Relaxed structures from a DFT study of interstitial N in GaAlAs2 (P-4m2)

They can include metastable forms and reference structures, such as a clean host or a free molecule. Learned potentials proposed many of the starting structures, and made any amorphous part.

A periodic cell (Al12As24Ga12N, charge +3), relaxed in r2SCAN with forces of up to 0.30 eV/Å left:
49
Lattice="-4.0142 -8.0284 -5.6691 4.0142 -8.0284 5.6691 -8.0284 4.0142 5.6691" pbc="T T T"
Al -6.004 -6.044 -2.933
N -2.012 -8.045 -2.475
As -2.002 -11.805 -1.484
As -6.043 -8.046 -1.51
As -2.011 -4.275 -1.538
As -5.986 -4.044 -1.511
As -2.013 -7.976 -0.684
Ga -3.996 -4.059 -0.094
Ga -7.989 -4.042 -0.123
Ga -4.332 -8.073 0.187
As -0.03 -14.045 1.276
As -8 -6.015 1.315
As -7.955 -2.016 1.271
As -4.004 -2.038 1.326
As -0.074 -2.033 1.275
As -4.053 -5.982 1.441
As -4.046 -10.107 1.485
As 0.016 -10.028 1.459
As 0.03 -5.882 1.492
Al -9.995 -2.284 2.537
Al -10.087 -5.79 2.575
Al -6.006 -2.01 2.734
Al -6.076 -10.057 2.847
Al -2.01 -10.029 2.831
Al -6.09 -6.018 2.832
Al -2.019 -5.995 2.826
Al -2.022 -2.044 2.751
As -6.025 -12.075 4.204
As -6.024 -8.01 4.231
As -1.997 -7.996 4.202
As 1.99 -8.031 4.164
As -6.001 -3.981 4.203
As -2.012 -3.986 4.234
As -6.008 -0.02 4.16
Ga -8.029 -0.039 5.539
Ga 0.015 -8.053 5.598
Ga -8.042 -7.983 5.6
Ga -3.999 -8.027 5.593
Ga -4.006 -4.007 5.647
Ga 0.012 -4.01 5.591
Ga -4.035 -0.014 5.606
Ga -7.718 -3.927 5.888
As -4.005 -6.018 7.05
As 0.02 -6.018 7.011
As -4.019 -1.98 7.067
Al -1.982 -6.047 8.419
Al -5.956 -6.141 8.501
Al -5.978 -1.903 8.526
Ga -4.045 -4.052 11.228

A periodic cell (Al12As24Ga12N, charge +2, atomic moments summing to 0.6 μB), relaxed in r2SCAN with forces of up to 0.36 eV/Å left:
49
Lattice="-4.0142 -8.0284 -5.6691 4.0142 -8.0284 5.6691 -8.0284 4.0142 5.6691" pbc="T T T"
Al -6.023 -6.026 -2.915
N -2.06 -8.02 -2.497
As -2.039 -11.771 -1.476
As -6.056 -8.049 -1.512
As -2.02 -4.247 -1.517
As -6.001 -4.048 -1.491
As -2.034 -8.098 -0.696
Ga -0.042 -11.979 -0.055
Ga -4.009 -4.062 -0.074
Ga -8.001 -4.02 -0.098
Ga -4.344 -8.087 0.193
As -0.056 -14.04 1.288
As -8.008 -6.017 1.32
As -7.979 -2.017 1.301
As -4.018 -2.044 1.339
As -0.092 -2.031 1.273
As -4.078 -10.119 1.507
As 0.006 -10.066 1.487
As -4.062 -5.997 1.454
As 0.001 -5.918 1.484
Al -10.095 -5.759 2.552
Al -10.032 -2.246 2.567
Al -6.101 -6.024 2.846
Al -2.036 -6.013 2.849
Al -6.02 -2.006 2.756
Al -2.033 -2.046 2.764
Al -6.1 -10.042 2.877
Al -2.03 -10.03 2.853
As -6.038 -12.076 4.218
As -6.051 -8.014 4.24
As -2.021 -8.016 4.22
As 1.974 -8.015 4.171
As -6.02 -3.987 4.215
As -2.043 -3.997 4.24
As -6.023 -0.017 4.17
Ga -4.027 -8.018 5.625
Ga -0.002 -8.042 5.619
Ga -0.019 -4.004 5.617
Ga -8.045 -0.038 5.557
Ga -4.043 -0.01 5.61
Ga -4.033 -4.006 5.677
Ga -7.755 -3.975 5.891
As -0.001 -6.027 7.024
As -4.021 -6.027 7.061
As -4.039 -1.979 7.077
Al -2.003 -6.027 8.443
Al -5.977 -6.114 8.519
Al -6.003 -1.884 8.526
Ga -4.064 -4.018 11.24

A periodic cell (Al12As24Ga12N, charge +2, atomic moments summing to 1.7 μB), relaxed in r2SCAN with forces of up to 0.35 eV/Å left:
49
Lattice="-4.0142 -8.0284 -5.6691 4.0142 -8.0284 5.6691 -8.0284 4.0142 5.6691" pbc="T T T"
N -4.044 -5.99 -3.242
Al -5.817 -6.007 -2.679
Al -2.281 -6.003 -2.594
As -2.076 -12.013 -1.52
As -2.022 -8.074 -1.351
As -6.019 -8.056 -1.347
As -6.042 -3.973 -1.325
As -2.022 -3.939 -1.35
Ga -3.986 -12.059 0.018
Ga 0.005 -8.033 0.013
Ga -8.091 -3.984 0.03
Ga -4.023 -3.954 0.044
Ga -0.003 -4.008 0.015
Ga -4.016 -8.061 0.052
As 0.372 -14.069 0.655
As 0.006 -10.066 1.422
As -8.058 -6.014 1.407
As -3.991 -6.002 1.421
As -0.016 -6.025 1.419
As -0.055 -1.988 1.429
As -3.981 -10.068 1.457
As -8.269 -2.003 1.511
As -4.084 -1.979 1.49
Al -6.023 -10.043 2.775
Al -10.068 -5.958 2.783
Al -6.02 -5.961 2.76
Al -6.146 -2.001 2.841
Al -1.988 -10.054 2.865
Al -2.006 -6.03 2.852
Al -2.054 -1.996 2.864
As -5.966 -12.099 4.128
As 1.931 -8.073 4.14
As -5.958 -7.987 4.135
As -6.042 -4.014 4.248
As -6.046 0.006 4.249
As -2.014 -8.044 4.282
As -1.983 -4.021 4.27
Ga -8.042 -7.754 5.371
Ga -4.012 -4.019 5.635
Ga -4.04 -8.06 5.681
Ga 0.012 -8.045 5.674
Ga -4.046 -0.001 5.656
As -3.949 -6.033 7.062
As 0.223 -6.049 7.111
As -4.024 -2.017 7.072
Al -5.98 -6.077 8.429
Al -1.88 -6.085 8.41
Al -6.026 -2.011 8.451
Ga -4.038 -4.324 11.025

A periodic cell (Al12As24Ga12N, charge +2, net moment 1 μB), relaxed in HSE06 with forces of up to 0.21 eV/Å left:
49
Lattice="-4.0142 -8.0284 -5.6691 4.0142 -8.0284 5.6691 -8.0284 4.0142 5.6691" pbc="T T T"
Al -6.033 -6.019 -2.915
N -2.049 -8.021 -2.439
As -2.04 -11.758 -1.484
As -6.078 -8.044 -1.517
As -2.03 -4.26 -1.517
As -6.004 -4.039 -1.505
As -2.039 -8.088 -0.676
Ga -8 -4.012 -0.1
Ga -4.016 -4.038 -0.082
Ga -4.405 -8.073 0.22
As -0.06 -14.054 1.295
As -8.003 -6.013 1.318
As -7.989 -2.019 1.311
As -4.02 -2.042 1.347
As -0.083 -2.023 1.276
As -4.045 -5.981 1.441
As -4.062 -10.124 1.491
As 0.001 -10.088 1.466
As -0.013 -5.921 1.475
Al -10.081 -5.755 2.555
Al -10.041 -2.249 2.578
Al -6.091 -6.035 2.84
Al -6.023 -1.996 2.76
Al -2.031 -2.043 2.765
Al -6.098 -10.044 2.866
Al -2.022 -10.022 2.851
Al -2.038 -6.026 2.864
As -6.029 -12.075 4.207
As -6.042 -8.026 4.229
As -2.019 -8.028 4.231
As 1.966 -8.017 4.164
As -5.991 -3.994 4.193
As -2.034 -4.001 4.227
As -6.033 -0.006 4.166
Ga -8.067 -7.991 5.597
Ga -4.03 -8.011 5.638
Ga -0.002 -8.04 5.63
Ga -0.016 -4.009 5.612
Ga -8.05 -0.027 5.553
Ga -4.065 -0.013 5.616
Ga -4.017 -4.013 5.677
Ga -7.691 -3.989 5.908
As -0.003 -6.022 7.02
As -4.03 -6.029 7.068
As -4.042 -1.987 7.071
Al -2.004 -6.02 8.44
Al -5.986 -6.114 8.526
Al -6.003 -1.887 8.525
Ga -4.062 -4.014 11.231

A periodic cell (Al12As24Ga12N, charge +3), relaxed in HSE06 with forces of up to 0.46 eV/Å left:
49
Lattice="-4.0142 -8.0284 -5.6691 4.0142 -8.0284 5.6691 -8.0284 4.0142 5.6691" pbc="T T T"
Al -6.003 -6.047 -2.93
N -2.01 -8.045 -2.47
As -2.005 -11.782 -1.484
As -6.039 -8.047 -1.507
As -2.014 -4.295 -1.534
As -5.985 -4.035 -1.517
As -2.013 -7.976 -0.692
Ga -3.998 -4.056 -0.097
Ga -7.983 -4.046 -0.122
Ga -4.335 -8.073 0.197
As -0.029 -14.043 1.283
As -8.003 -6.02 1.315
As -7.952 -2.008 1.268
As -4.01 -2.045 1.337
As -0.074 -2.038 1.278
As 0.019 -10.027 1.45
As -4.047 -5.976 1.439
As -4.048 -10.11 1.491
As 0.029 -5.88 1.501
Al -9.992 -2.289 2.531
Al -10.086 -5.786 2.571
Al -6.011 -2.011 2.74
Al -6.082 -10.063 2.844
Al -2.006 -10.026 2.824
Al -6.085 -6.021 2.82
Al -2.02 -6.001 2.828
Al -2.021 -2.043 2.751
As 1.99 -8.027 4.146
As -6.027 -12.072 4.216
As -6.023 -8.01 4.226
As -1.984 -7.998 4.213
As -5.997 -3.989 4.198
As -2.013 -3.988 4.228
As -6.016 -0.013 4.159
Ga -8.035 -0.044 5.538
Ga 0.029 -8.061 5.603
Ga -8.044 -7.991 5.589
Ga -3.998 -8.017 5.592
Ga -4.004 -4.007 5.643
Ga 0.013 -4.009 5.588
Ga -4.039 -0.017 5.596
Ga -7.715 -3.92 5.886
As 0.024 -6.013 7.011
As -4.01 -6.011 7.063
As -4.026 -1.978 7.067
Al -1.978 -6.041 8.42
Al -5.965 -6.158 8.509
Al -5.978 -1.888 8.534
Ga -4.053 -4.056 11.228

A periodic cell (Al12As24Ga12N, charge +3), relaxed in HSE06 with forces of up to 0.21 eV/Å left:
49
Lattice="-4.0142 -8.0284 -5.6691 4.0142 -8.0284 5.6691 -8.0284 4.0142 5.6691" pbc="T T T"
Al -6.008 -6.02 -2.931
N -2.014 -8.034 -2.419
As -2.017 -11.805 -1.517
As -6.06 -8.038 -1.521
As -2.009 -4.261 -1.526
As -5.98 -4.028 -1.503
As -2.016 -8.003 -0.664
Ga -7.98 -4.027 -0.129
Ga -3.988 -4.039 -0.092
Ga -4.4 -8.035 0.216
As -0.043 -14.054 1.281
As -7.99 -6.01 1.313
As -7.973 -2.027 1.312
As -3.993 -2.03 1.343
As -0.053 -2.016 1.281
As 0.016 -10.093 1.446
As -4.028 -10.099 1.453
As -4.044 -5.963 1.453
As 0.005 -5.924 1.463
Al -10.056 -5.779 2.573
Al -10.031 -2.265 2.561
Al -5.997 -1.998 2.741
Al -6.065 -10.048 2.819
Al -2.001 -10.021 2.822
Al -6.083 -6.022 2.827
Al -2.02 -6.021 2.84
Al -2.002 -2.042 2.754
As 1.986 -8.032 4.144
As -6.017 -12.064 4.2
As -6.025 -8.026 4.214
As -1.998 -8.023 4.226
As -5.982 -3.989 4.194
As -2.007 -4.004 4.223
As -6.02 -0.007 4.169
Ga -8.036 -0.022 5.549
Ga -8.05 -8.004 5.567
Ga -4.012 -8.034 5.601
Ga 0.028 -8.042 5.603
Ga -3.993 -4.013 5.645
Ga 0.018 -4.008 5.584
Ga -4.043 -0.009 5.597
Ga -7.66 -3.985 5.911
As 0.019 -6.013 7.014
As -4.012 -6.035 7.052
As -4.023 -1.992 7.056
Al -1.985 -6.031 8.412
Al -5.973 -6.133 8.499
Al -5.985 -1.905 8.505
Ga -4.053 -4.028 11.209

A periodic cell (Al12As24Ga12N, charge +1, net moment 2 μB), relaxed in HSE06 with forces of up to 0.54 eV/Å left:
49
Lattice="-4.0142 -8.0284 -5.6691 4.0142 -8.0284 5.6691 -8.0284 4.0142 5.6691" pbc="T T T"
Al -6.008 -6.023 -2.922
N -2.021 -8.035 -2.521
As -2.013 -11.808 -1.523
As -6.028 -8.044 -1.516
As -1.999 -4.257 -1.537
As -5.986 -4.031 -1.52
As -2.016 -7.818 -0.724
Ga -7.979 -4.027 -0.108
Ga -3.989 -4.046 -0.091
Ga -4.336 -8.042 0.223
As -0.052 -14.049 1.268
As -7.991 -6.028 1.306
As -7.972 -2.02 1.291
As -4.001 -2.043 1.344
As -0.053 -2.038 1.275
As -4.048 -10.105 1.461
As 0.043 -10.098 1.454
As -4.061 -5.962 1.459
As 0.027 -5.944 1.473
Al -10.038 -2.248 2.545
Al -10.052 -5.795 2.581
Al -6.066 -10.065 2.846
Al -1.998 -10.022 2.814
Al -6.084 -6.02 2.84
Al -2.018 -6.021 2.836
Al -6.011 -2.006 2.756
Al -2.001 -2.04 2.757
As 1.987 -8.03 4.141
As -6.023 -12.081 4.208
As -6.025 -8.032 4.208
As -1.995 -8.029 4.209
As -6.006 -3.995 4.206
As -2.019 -4.003 4.213
As -6.01 -0.009 4.161
Ga -8.053 -7.992 5.579
Ga -4.008 -8.012 5.611
Ga 0.023 -8.044 5.617
Ga 0.012 -4.003 5.592
Ga -8.031 -0.051 5.557
Ga -4.022 -0.022 5.599
Ga -4.006 -4.018 5.661
Ga -7.721 -4.007 5.911
As 0.02 -6.02 7.006
As -4.012 -6.035 7.058
As -4.019 -1.996 7.057
Al -1.981 -6.024 8.43
Al -5.973 -6.131 8.52
Al -5.98 -1.897 8.522
Ga -4.06 -4.034 11.234

A periodic cell (Al12As24Ga12N, charge +1), relaxed in HSE06 with forces of up to 0.29 eV/Å left:
49
Lattice="-4.0142 -8.0284 -5.6691 4.0142 -8.0284 5.6691 -8.0284 4.0142 5.6691" pbc="T T T"
Al -6.005 -6.02 -2.916
N -2.021 -8.06 -2.523
As -2.009 -11.802 -1.511
As -6.013 -8.043 -1.517
As -2.016 -4.334 -1.509
As -5.988 -4.037 -1.502
As -2.012 -7.931 -0.746
Ga -4.001 -4.051 -0.067
Ga -7.992 -4.029 -0.103
Ga -4.272 -8.014 0.182
As -0.054 -14.033 1.267
As -7.994 -6.038 1.301
As -0.061 -2.055 1.267
As -7.966 -2.013 1.285
As -3.996 -2.033 1.346
As -4.039 -10.087 1.471
As 0.027 -10.082 1.453
As -4.058 -5.952 1.488
As 0.047 -5.912 1.508
Al -10.033 -2.297 2.507
Al -10.065 -5.8 2.551
Al -6.067 -10.05 2.84
Al -1.998 -10.026 2.827
Al -6.092 -6.014 2.841
Al -2.005 -6.002 2.845
Al -6.01 -2.006 2.753
Al -1.994 -2.039 2.761
As 1.997 -8.047 4.147
As -6.026 -12.072 4.202
As -6.029 -8.025 4.212
As -1.984 -8.021 4.201
As -6.026 -3.987 4.21
As -2.023 -3.993 4.235
As -6.014 -0.012 4.158
Ga -8.055 -7.973 5.578
Ga -3.998 -8.015 5.598
Ga 0.03 -8.034 5.616
Ga 0.017 -3.984 5.603
Ga -8.033 -0.057 5.556
Ga -4.012 -0.018 5.581
Ga -4.028 -4.016 5.661
Ga -7.776 -3.945 5.885
As 0.021 -6.009 7.011
As -4.016 -1.99 7.049
As -4.016 -6.045 7.052
Al -1.989 -6.023 8.432
Al -5.978 -6.153 8.51
Al -5.966 -1.894 8.527
Ga -4.057 -4.03 11.241

A periodic cell (Al12As24Ga12N, charge +2, net moment 1 μB), relaxed in DD-RSH-CAM with forces of up to 0.38 eV/Å left:
49
Lattice="-4.0142 -8.0284 -5.6691 4.0142 -8.0284 5.6691 -8.0284 4.0142 5.6691" pbc="T T T"
Al -6.034 -6.017 -2.916
N -2.051 -8.021 -2.457
As -2.039 -11.756 -1.492
As -6.073 -8.042 -1.527
As -2.025 -4.262 -1.519
As -6.003 -4.037 -1.508
As -2.037 -8.097 -0.688
Ga -7.998 -4.015 -0.101
Ga -4.012 -4.042 -0.082
Ga -4.395 -8.068 0.212
As -0.062 -14.054 1.301
As -8.001 -6.014 1.326
As -7.989 -2.023 1.32
As -0.082 -2.023 1.284
As -4.019 -2.042 1.352
As -4.064 -10.121 1.497
As 0.003 -10.09 1.478
As -4.049 -5.977 1.453
As -0.014 -5.924 1.483
Al -10.08 -5.753 2.557
Al -10.045 -2.252 2.581
Al -2.023 -10.021 2.848
Al -6.089 -6.034 2.843
Al -6.021 -1.998 2.76
Al -2.03 -2.044 2.766
Al -6.098 -10.044 2.867
Al -2.04 -6.027 2.862
As -6.029 -12.076 4.205
As -6.048 -8.025 4.227
As -2.022 -8.028 4.228
As 1.968 -8.015 4.155
As -5.995 -3.992 4.19
As -2.038 -4 4.224
As -6.029 -0.005 4.161
Ga -8.07 -7.987 5.603
Ga -4.035 -8.013 5.638
Ga 0.001 -8.04 5.627
Ga -0.016 -4.002 5.608
Ga -8.046 -0.033 5.556
Ga -4.057 -0.012 5.612
Ga -4.021 -4.014 5.679
Ga -7.698 -3.993 5.904
As -0.003 -6.019 7.022
As -4.032 -6.031 7.076
As -4.043 -1.984 7.077
Al -2.003 -6.019 8.438
Al -5.987 -6.117 8.528
Al -6.005 -1.883 8.524
Ga -4.064 -4.014 11.229

A periodic cell (Al12As24Ga12N, charge +1), relaxed in DD-RSH-CAM with forces of up to 0.27 eV/Å left:
49
Lattice="-4.0142 -8.0284 -5.6691 4.0142 -8.0284 5.6691 -8.0284 4.0142 5.6691" pbc="T T T"
Al -6.013 -6.021 -2.903
N -2.074 -8.016 -2.518
As -2.041 -11.725 -1.491
As -6.031 -8.046 -1.511
As -2.023 -4.282 -1.53
As -6.003 -4.04 -1.488
As -2.029 -8.093 -0.742
Ga -0.05 -11.975 -0.071
Ga -3.999 -4.056 -0.07
Ga -8.005 -4.018 -0.086
Ga -4.296 -8.091 0.201
As -0.066 -14.025 1.286
As -8.008 -6.031 1.321
As -0.096 -2.059 1.283
As -7.989 -2.004 1.312
As -4.011 -2.044 1.358
As -4.085 -10.124 1.535
As 0.012 -10.084 1.49
As -4.048 -5.984 1.466
As 0.013 -5.921 1.497
Al -10.094 -5.73 2.529
Al -10.053 -2.264 2.553
Al -6.089 -6.025 2.832
Al -6.024 -2.006 2.756
Al -2.021 -2.046 2.781
Al -6.108 -10.061 2.883
Al -2.02 -10.031 2.85
Al -2.024 -6.012 2.854
Al 2.024 -5.872 2.869
As -6.052 -12.084 4.229
As -6.054 -8.019 4.22
As -2.009 -8.02 4.217
As 1.975 -8.013 4.15
As -6.028 -3.993 4.201
As -2.042 -4.002 4.244
As -6.025 -0.013 4.158
Ga -8.052 -0.056 5.549
Ga -4.026 -8.007 5.618
Ga 0.009 -8.038 5.629
Ga 3.943 -8.038 5.593
Ga -0.008 -3.988 5.63
Ga -4.029 -0.015 5.594
Ga -4.047 -4.011 5.678
Ga -7.786 -3.984 5.88
As 0.007 -6.019 7.035
As -4.034 -6.033 7.076
As -4.048 -1.98 7.079
Al -2.004 -6.019 8.445
Al -5.995 -6.128 8.532

A periodic cell (Al12As24Ga12N, net moment 1 μB), relaxed in DD-RSH-CAM with forces of up to 0.19 eV/Å left:
49
Lattice="-4.0142 -8.0284 -5.6691 4.0142 -8.0284 5.6691 -8.0284 4.0142 5.6691" pbc="T T T"
Al -5.989 -6.019 -2.914
N -2.055 -8.016 -2.582
As -2.014 -11.766 -1.545
As -5.989 -8.041 -1.512
As -1.995 -4.284 -1.544
As -5.98 -4.028 -1.506
As -2.008 -8.21 -0.784
Ga -3.982 -11.994 -0.059
Ga -3.975 -4.051 -0.076
Ga -7.979 -4.019 -0.091
Ga -4.227 -8.04 0.196
As -0.049 -14.01 1.265
As -7.987 -6.04 1.303
As -0.077 -2.065 1.27
As -7.98 -1.997 1.299
As -3.99 -2.033 1.353
As -4.07 -10.093 1.509
As 0.061 -10.077 1.485
As -4.055 -5.962 1.475
As 0.041 -5.937 1.483
Al -10.066 -5.739 2.522
Al -10.049 -2.266 2.557
Al -6.013 -2.011 2.748
Al -1.993 -10.025 2.818
Al -6.078 -6.001 2.831
Al -2.006 -6 2.826
Al -1.993 -2.039 2.776
Al -6.078 -10.067 2.87
As 1.991 -8.029 4.132
As -6.002 -0.013 4.149
As -6.039 -12.083 4.229
As -6.039 -8.014 4.202
As -1.989 -8.013 4.196
As -6.035 -3.986 4.211
As -2.017 -4.002 4.233
Ga -8.034 -0.068 5.546
Ga -4.006 -8.004 5.599
Ga 0.026 -8.029 5.619
Ga 3.949 -8.04 5.597
Ga -8.073 -7.946 5.582
Ga -3.993 -0.021 5.577
Ga -4.031 -4.01 5.66
Ga -7.819 -3.989 5.874
As 0.03 -6.003 7.02
As -4.012 -6.033 7.065
As -4.024 -1.986 7.066
Al -1.981 -6.015 8.435
Al -5.975 -6.152 8.534
Al -5.987 -1.876 8.532

A periodic cell (Al12As24Ga12N, charge -1), relaxed in DD-RSH-CAM with forces of up to 0.16 eV/Å left:
49
Lattice="-4.0142 -8.0284 -5.6691 4.0142 -8.0284 5.6691 -8.0284 4.0142 5.6691" pbc="T T T"
Al -5.989 -6.015 -2.903
N -2.062 -7.949 -2.675
As -2.014 -11.921 -1.619
As -5.967 -8.02 -1.476
As -1.991 -4.269 -1.517
As -5.991 -4.019 -1.489
As -2.022 -8.5 -0.895
Ga -3.944 -11.991 -0.077
Ga -7.99 -4.013 -0.056
Ga -3.98 -4.028 -0.059
Ga -4.109 -7.991 0.166
Ga 0.069 -7.977 0.157
As -0.058 -13.976 1.261
As -8.007 -6.032 1.342
As -7.978 -1.963 1.299
As -0.058 -2.05 1.315
As -3.995 -2.011 1.376
As -4.058 -10.072 1.488
As 0.051 -10.067 1.457
As -4.054 -5.936 1.486
As 0.054 -5.939 1.466
Al -10.067 -5.725 2.628
Al -10.058 -2.207 2.564
Al -1.99 -10.029 2.807
Al -6.077 -5.983 2.838
Al -1.988 -5.971 2.808
Al -6.023 -2.007 2.767
Al -1.988 -2.014 2.798
Al -6.058 -10.065 2.858
As -6.041 -12.073 4.239
As 1.998 -8.105 4.151
As -6.039 -8.01 4.197
As -1.976 -7.996 4.172
As -6.075 -3.978 4.236
As -2.008 -3.994 4.239
As -5.994 -0.001 4.166
Ga -8.111 -7.942 5.547
Ga -3.991 -7.991 5.576
Ga 0.022 -8.02 5.624
Ga 3.956 -8.035 5.632
Ga -4.039 -4.007 5.644
Ga -8.024 -0.04 5.576
Ga -3.98 -0.007 5.604
As 0.026 -5.99 7.027
As -4.015 -6.03 7.061
As -4.014 -2.003 7.063
Al -1.985 -6.009 8.442
Al -5.995 -6.185 8.516
Al -5.984 -1.999 8.531

A periodic cell (Al12As24Ga12N, charge -3), relaxed in DD-RSH-CAM with forces of up to 0.16 eV/Å left:
49
Lattice="-4.0142 -8.0284 -5.6691 4.0142 -8.0284 5.6691 -8.0284 4.0142 5.6691" pbc="T T T"
Al -6.067 -5.895 -2.809
As -2.019 -11.827 -1.609
As -2.034 -4.191 -1.614
As -5.968 -8.01 -1.5
As -6.182 -3.979 -1.307
As -1.975 -7.989 -1.221
Ga -3.936 -12.016 -0.073
Ga -0.107 -11.944 -0.079
Ga -7.969 -8.041 -0.052
Ga -0.106 -4.075 -0.113
Ga -4.007 -4.003 -0.137
Ga -4.014 -8 0.056
Ga 0.024 -8.005 0.115
Ga -11.677 -3.994 0.293
Ga -8.46 -3.997 0.307
As -0.148 -13.874 1.384
As -4 -10.037 1.428
As -7.902 -6.13 1.427
As -3.994 -5.955 1.426
As 0.073 -5.971 1.448
As -0.112 -2.157 1.366
As -4.003 -2.009 1.368
As -7.914 -1.863 1.427
As 0.025 -10.031 1.465
N -10.077 -3.988 1.496
Al -10.05 -5.547 2.528
Al -10.069 -2.422 2.525
Al -6.021 -10.022 2.788
Al -1.967 -5.986 2.798
Al -5.961 -1.956 2.819
Al -2.028 -2.029 2.797
Al -1.994 -10.088 2.871
Al 2.004 -10.048 2.917
Al -5.968 -6.02 2.857
Al 2.036 -5.977 2.924
As -6.047 -12.059 4.068
As -6.021 -8.036 4.246
As -1.969 -8 4.186
As -6.041 -3.982 4.241
As -6.006 0.038 4.233
As 2.156 -8.018 4.286
As -2.019 -4.005 4.254
Ga -3.971 -7.983 5.624
Ga 0.088 -8.018 5.591
Ga -4.03 -4.006 5.68
As 0.003 -6.012 7.034
As -4.064 -6.017 7.076
As -4.029 -1.987 7.076
Al -2.014 -6.034 8.406

A periodic cell (Al12As24Ga12N, charge -2, net moment 1 μB), relaxed in DD-RSH-CAM with forces of up to 0.21 eV/Å left:
49
Lattice="-4.0142 -8.0284 -5.6691 4.0142 -8.0284 5.6691 -8.0284 4.0142 5.6691" pbc="T T T"
Al -6.083 -5.886 -2.801
As -2.034 -11.856 -1.617
As -2.051 -4.181 -1.621
As -5.984 -8.015 -1.524
As -1.99 -8.026 -1.332
As -6.183 -3.968 -1.31
Ga -3.948 -12.024 -0.071
Ga -0.103 -11.926 -0.108
Ga -0.106 -4.096 -0.139
Ga -4.019 -4.004 -0.137
Ga -7.959 -8.057 -0.047
Ga -4.038 -8.017 0.007
Ga -11.8 -3.987 0.321
Ga -8.371 -3.986 0.38
As -0.134 -2.177 1.342
As -0.172 -13.846 1.373
As -4 -10.041 1.421
As 0.012 -10.011 1.433
As -7.894 -6.145 1.435
As -3.98 -5.976 1.389
As 0.06 -6 1.41
As -4.003 -2.012 1.36
As -7.915 -1.836 1.446
N -10.103 -3.988 1.6
Al -10.07 -5.68 2.499
Al -10.095 -2.306 2.501
Al -6.002 -10.008 2.839
Al -5.94 -6.024 2.846
Al -1.966 -5.999 2.782
Al -5.948 -1.952 2.824
Al -2.038 -2.042 2.797
Al -1.994 -10.077 2.863
Al 2.002 -10.043 2.891
Al 2.035 -5.994 2.893
As -6.017 -12.027 4.215
As -1.956 -7.998 4.184
As -6.002 -3.985 4.222
As -2.013 -4.019 4.242
As -5.997 0.03 4.249
As -5.998 -8.013 4.264
As 2.145 -8.019 4.286
Ga -3.942 -7.956 5.632
Ga 0.079 -8.007 5.614
Ga -7.989 -3.999 5.7
Ga -4.006 -4.005 5.686
As -4.031 -5.997 7.107
As -0.016 -5.998 7.059
As -3.998 -1.997 7.097
Al -2.005 -6.007 8.485

A periodic cell (Al12As24Ga12N, charge +3), relaxed in DD-RSH-CAM with forces of up to 0.48 eV/Å left:
49
Lattice="-4.0142 -8.0284 -5.6691 4.0142 -8.0284 5.6691 -8.0284 4.0142 5.6691" pbc="T T T"
Al -6.006 -6.05 -2.928
N -2.011 -8.044 -2.47
As -2.001 -11.776 -1.491
As -6.035 -8.05 -1.514
As -2.011 -4.307 -1.541
As -5.986 -4.034 -1.526
As -2.012 -7.976 -0.698
Ga -3.997 -4.054 -0.102
Ga -7.98 -4.047 -0.12
Ga -4.333 -8.069 0.2
As -0.033 -14.045 1.29
As -8.001 -6.023 1.322
As -7.955 -2.007 1.273
As -4.013 -2.048 1.347
As -0.07 -2.036 1.282
As -4.045 -5.968 1.443
As -4.048 -10.112 1.499
As 0.022 -10.027 1.455
As 0.023 -5.88 1.513
Al -9.995 -2.296 2.533
Al -10.083 -5.781 2.572
Al -6.015 -2.012 2.741
Al -2.019 -2.044 2.748
Al -6.084 -10.065 2.847
Al -2.003 -10.024 2.822
Al -6.082 -6.021 2.82
Al -2.024 -6.002 2.832
As 1.986 -8.025 4.135
As -6.018 -0.011 4.15
As -6.024 -12.075 4.212
As -6.024 -8.009 4.218
As -1.982 -8 4.21
As -5.996 -3.991 4.19
As -2.016 -3.986 4.222
Ga -8.034 -0.047 5.539
Ga 0.031 -8.065 5.606
Ga -8.044 -7.992 5.591
Ga -3.999 -8.014 5.592
Ga -4.007 -4.009 5.645
Ga 0.013 -4.005 5.584
Ga -4.039 -0.015 5.593
Ga -7.714 -3.92 5.886
As 0.026 -6.009 7.011
As -4.014 -6.011 7.075
As -4.024 -1.976 7.069
Al -1.974 -6.041 8.417
Al -5.967 -6.164 8.517
Al -5.976 -1.884 8.533
Ga -4.056 -4.055 11.225

A periodic cell (Al12As24Ga12N, charge +3), relaxed in DD-RSH-CAM with forces of up to 0.29 eV/Å left:
49
Lattice="-4.0142 -8.0284 -5.6691 4.0142 -8.0284 5.6691 -8.0284 4.0142 5.6691" pbc="T T T"
Al -6.004 -6.024 -2.932
N -2.013 -8.037 -2.434
As -2.025 -11.797 -1.516
As -6.063 -8.039 -1.53
As -2.002 -4.272 -1.531
As -5.976 -4.031 -1.513
As -2.016 -7.993 -0.678
Ga -7.976 -4.029 -0.134
Ga -3.986 -4.047 -0.094
Ga -4.392 -8.041 0.207
As -0.037 -14.053 1.288
As -7.991 -6.005 1.319
As -7.966 -2.03 1.313
As -3.991 -2.032 1.341
As -0.057 -2.011 1.287
As -4.026 -10.101 1.464
As 0.009 -10.088 1.455
As -4.045 -5.966 1.458
As 0.004 -5.916 1.471
Al -10.06 -5.772 2.577
Al -10.021 -2.281 2.557
Al -5.991 -2 2.739
Al -6.065 -10.044 2.821
Al -2.003 -10.02 2.827
Al -6.084 -6.027 2.829
Al -2.022 -6.017 2.841
Al -2.008 -2.043 2.755
As 1.989 -8.031 4.139
As -6.015 -12.062 4.19
As -6.028 -8.025 4.214
As -2 -8.017 4.223
As -5.984 -3.988 4.183
As -2.016 -4.001 4.221
As -6.01 -0.006 4.159
Ga -8.026 -0.021 5.549
Ga -8.053 -7.999 5.573
Ga -4.014 -8.034 5.603
Ga 0.03 -8.045 5.601
Ga 0.011 -4.01 5.589
Ga -4.04 -0.01 5.605
Ga -4.002 -4.012 5.651
Ga -7.666 -3.978 5.906
As 0.021 -6.017 7.023
As -4.015 -6.032 7.061
As -4.025 -1.992 7.068
Al -1.986 -6.033 8.411
Al -5.976 -6.138 8.5
Al -5.988 -1.901 8.507
Ga -4.051 -4.028 11.207
